Computed values

- MoHf3C4(01-12) slab [R-3m], a half layer of C termination above a half layer of Hf, a half layer of C and HfMo: r²SCAN perpendicular relaxation of the outermost carbon atoms away from the slab's central plane -0.42 Å
- NbNiAs [Pnma], (100) surface, ending in Nb over Ni: r²SCAN perpendicular relaxation of the outermost niobium atoms away from the slab's central plane -0.64 Å
- 1T-tantalum carbosulfide(0001) slab, S termination above Ta: r2SCAN+rVV10 perpendicular relaxation of the outermost sulfur atoms away from the slab's central plane 0.01 Å
- Ga2PdTm(010) slab [Cmcm], Pd termination above 2 Ga: r²SCAN perpendicular relaxation of the outermost palladium atoms away from the slab's central plane -0.27 Å
- YGe [Pnma], (210) surface, ending in Ge over Y: r²SCAN perpendicular relaxation of the outermost germanium atoms away from the slab's central plane 0.05 Å
- CrLa2O6(310) slab [C2/c], O termination above 4 O: r²SCAN perpendicular relaxation of the outermost oxygen atoms away from the slab's central plane -0.15 Å
- RhLaGe2(131) slab [Cmcm], Rh termination above Ge: r²SCAN perpendicular relaxation of the outermost rhodium atoms away from the slab's central plane -0.64 Å
- alpha-KHF2 [I4/mcm], (112) surface, ending in F over K2H2F2: r²SCAN perpendicular relaxation of the outermost fluorine atoms away from the slab's central plane -0.17 Å
- In2Se5(010) slab [Cc], Se termination above Se and Se: r2SCAN+rVV10 perpendicular relaxation of the outermost selenium atoms away from the slab's central plane -1.52 Å
- Ga2GeO4(010) slab [Ama2], a half layer of O termination above Ge: r²SCAN perpendicular relaxation of the outermost oxygen atoms away from the slab's central plane -0.12 Å
- MgCs2Cl4(101) slab [Pnma], a half layer of Cl termination above a half layer of Cl and CsMg: r2SCAN+rVV10 perpendicular relaxation of the outermost chlorine atoms away from the slab's central plane -0.16 Å
- BeLiP(101) slab [P4/nmm], Li termination above Be: r²SCAN perpendicular relaxation of the outermost lithium atoms away from the slab's central plane -0.28 Å
- Au2Sc(110) slab [I4/mmm], Au2Sc termination above Au2Sc: r²SCAN perpendicular relaxation of the outermost scandium atoms away from the slab's central plane -0.01 Å, perpendicular relaxation of the outermost gold atoms away from the slab's central plane -0.03 Å
- LaRu2Si2 [I4/mmm], (101) surface, ending in Si over Ru: r²SCAN perpendicular relaxation of the outermost silicon atoms away from the slab's central plane -0.06 Å
- Ti2GdO5(101) slab [Pbam], Ti termination above GdO2, pattern: 1 of 2 that end so: r2SCAN+U perpendicular relaxation of the outermost titanium atoms away from the slab's central plane -0.31 Å
- Cu3BaO4(001) slab [Cmmm], a half layer of Ba termination above Cu3O4: r²SCAN perpendicular relaxation of the outermost barium atoms away from the slab's central plane -0.23 Å